Within harmonic transition-state theory on optB88-vdW//rev-vdW-DF2, the surface reaction SiH2CH3_ads → CH3_ads + SiH2_ads at the Ni/Si-terminated (111) surface of NiSi (remark: the same calculation in rev-vdW-DF2 missed its lab check on barriers) is found to have a log₁₀ of the forward rate constant k_f (s⁻¹) at 200 °C of 1.9, a log₁₀ of the forward rate constant k_f (s⁻¹) at 300 °C of 3.7, a log₁₀ of the forward rate constant k_f (s⁻¹) at 400 °C of 5.0 and a log10 of the reverse rate constant in s⁻¹ at 300 °C, per site at unit coverages of 0.5.
the reaction AlH2Cl* → AlH2* + Cl* on Al-terminated γ-TiAl(110) was studied in harmonic transition-state theory on optB88-vdW//rev-vdW-DF2 (remark: the same calculation in rev-vdW-DF2 missed its lab check on barriers; a bond is so stretched that an adsorbate may be little more than its pieces), where its log₁₀ of the forward rate constant k_f (s⁻¹) at 200 °C equals 7.4, its log₁₀ of the forward rate constant k_f (s⁻¹) at 300 °C equals 8.3 and its log₁₀ of the forward rate constant k_f (s⁻¹) at 400 °C equals 9.0.
Within harmonic transition-state theory on RPBE//rev-vdW-DF2, the reaction Mo(NH)Br3* → Mo(HBr)NBr2* on Mo/N-terminated β-Mo2N(001) (remark: the program warned about an electronic state) is found to have a log₁₀ of the forward rate constant k_f (s⁻¹) at 200 °C of -7.7, a log₁₀ of the forward rate constant k_f (s⁻¹) at 300 °C of -3.9 and a log₁₀ of the forward rate constant k_f (s⁻¹) at 400 °C of -1.2.
CH3O* dissociation to HCHO* and H* on C54-phase TiSi2(131) with mixed Si/Ti termination (indexed with a < b < c) was studied in harmonic transition-state theory on optB88-vdW//rev-vdW-DF2 (remark: the same calculation in rev-vdW-DF2 missed its lab check on barriers; the surface itself rearranges; the barrier may be too low, as DFT didn't follow the whole path), where its log₁₀ of the forward rate constant k_f (s⁻¹) at 200 °C equals -1.9, its log₁₀ of the forward rate constant k_f (s⁻¹) at 300 °C equals 0.4, its log₁₀ of the forward rate constant k_f (s⁻¹) at 400 °C equals 2.0 and its log10 of the reverse rate constant in s⁻¹ at 300 °C, per site at unit coverages equals 5.2.
the reaction Mo((CH3)3CN)2(N(CH3)2)2* → Mo((CH3)3CN)(N(CH3)2)2* + (CH3)3CN* on Mo(110) was studied in harmonic transition-state theory on optB88-vdW//rev-vdW-DF2 (remark: the same calculation in rev-vdW-DF2 missed its lab check on barriers), where its log₁₀ of the forward rate constant k_f (s⁻¹) at 200 °C equals 9.0, its log₁₀ of the forward rate constant k_f (s⁻¹) at 300 °C equals 9.8, its log₁₀ of the forward rate constant k_f (s⁻¹) at 400 °C equals 10.4, its log10 of the reverse rate constant in s⁻¹ at 300 °C, per site at unit coverages equals -6.4 and its log10 of the reactive sticking coefficient at 300 °C equals 0.0.
Within harmonic transition-state theory on optB88-vdW//rev-vdW-DF2, the reaction step from N(CH3)2* and CH3OH* to HN(CH3)2* and CH3O* on the W(110) facet (remark: the same calculation in rev-vdW-DF2 missed its lab check on barriers) is found to have a common logarithm of the rate constant of the forward reaction in s⁻¹ per site, at 200 °C and unit coverages of 8.2, a common logarithm of the rate constant of the forward reaction in s⁻¹ per site, at 300 °C and unit coverages of 9.0, a common logarithm of the rate constant of the forward reaction in s⁻¹ per site, at 400 °C and unit coverages of 9.5 and a log10 of the reverse rate constant in s⁻¹ at 300 °C, per site at unit coverages of 3.2.
the surface reaction Ru(CH3NC(CH3)NCH2)_ads → Ru_ads + CH3NC(CH3)NCH2_ads on Ru(0001) was studied in harmonic transition-state theory on rev-vdW-DF2 (remark: this method missed its lab check on barriers), where its log₁₀ of the forward rate constant k_f (s⁻¹) at 200 °C equals 6.9, its log₁₀ of the forward rate constant k_f (s⁻¹) at 300 °C equals 7.9, its log₁₀ of the forward rate constant k_f (s⁻¹) at 400 °C equals 8.6 and its log10 of the reverse rate constant in s⁻¹ at 300 °C, per site at unit coverages equals 6.1.
Within harmonic transition-state theory on RPBE//rev-vdW-DF2, the reaction Rh(acac)(cod)* + H* → Rh(cod)* + Hacac* on Rh(111) precovered with 10.2 H per nm² (1.57 nm² cell, Hacac: acetylacetone (enol), acac: acetylacetonate, cod: 1,5-cyclooctadiene) (remark: the barrier may be too low, as DFT didn't follow the whole path; DFT didn't follow the whole path; may be too fast, as any rise to the separated fragments isn't counted) is found to have a common logarithm of the rate constant of the forward reaction in s⁻¹ per site, at 200 °C and unit coverages of 2.9, a common logarithm of the rate constant of the forward reaction in s⁻¹ per site, at 300 °C and unit coverages of 4.9 and a common logarithm of the rate constant of the forward reaction in s⁻¹ per site, at 400 °C and unit coverages of 6.4.
the reaction Al(CH3CH(CH2)CH3)2F* → Al(CH3CH(CH2)CH3)F* + CH3CH(CH2)CH3* on Al/Co-terminated CoAl(110) was studied in harmonic transition-state theory on RPBE//rev-vdW-DF2 (remark: an earlier saddle may be higher; no saddle was found on the path), where its log₁₀ of the forward rate constant k_f (s⁻¹) at 200 °C equals 13.0, its log₁₀ of the forward rate constant k_f (s⁻¹) at 300 °C equals 13.1, its log₁₀ of the forward rate constant k_f (s⁻¹) at 400 °C equals 13.1, its log10 of the reverse rate constant in s⁻¹ at 300 °C, per site at unit coverages equals 6.3 and its log10 of the reactive sticking coefficient at 300 °C equals -5.1.
the decomposition of surface-bound Al(C2H5)2 to surface-bound Al(C2H5) and C2H5 on aluminum-terminated RuAl(100) was studied in harmonic transition-state theory on RPBE//rev-vdW-DF2, where its log₁₀ of the forward rate constant k_f (s⁻¹) at 200 °C equals 6.2, its log₁₀ of the forward rate constant k_f (s⁻¹) at 300 °C equals 7.3, its log₁₀ of the forward rate constant k_f (s⁻¹) at 400 °C equals 8.1 and its log10 of the reverse rate constant in s⁻¹ at 300 °C, per site at unit coverages equals 8.3.
the bond-breaking step that turns adsorbed TiH(NH2) into adsorbed Ti(NH2) plus hydrogen adatom on N/Ti-terminated TiN(100) was studied in harmonic transition-state theory on r2SCAN+rVV10//rev-vdW-DF2 (remark: the same calculation in rev-vdW-DF2 missed its lab check on barriers), where its log₁₀ of the forward rate constant k_f (s⁻¹) at 200 °C equals -5.7, its log₁₀ of the forward rate constant k_f (s⁻¹) at 300 °C equals -2.4, its log₁₀ of the forward rate constant k_f (s⁻¹) at 400 °C equals 0.0 and its log10 of the reverse rate constant in s⁻¹ at 300 °C, per site at unit coverages equals 8.3.
the reaction RhCl2* + H* → RhCl* + HCl* on Al/Rh-terminated RhAl(110) was studied in harmonic transition-state theory on optB88-vdW//rev-vdW-DF2 (remark: the same calculation in rev-vdW-DF2 missed its lab check on barriers; only an estimate, as no saddle converged), where its common logarithm of the rate constant of the forward reaction in s⁻¹ per site, at 200 °C and unit coverages equals -3.5, its common logarithm of the rate constant of the forward reaction in s⁻¹ per site, at 300 °C and unit coverages equals -0.3, its common logarithm of the rate constant of the forward reaction in s⁻¹ per site, at 400 °C and unit coverages equals 1.9 and its log10 of the reverse rate constant in s⁻¹ at 300 °C, per site at unit coverages equals 12.1.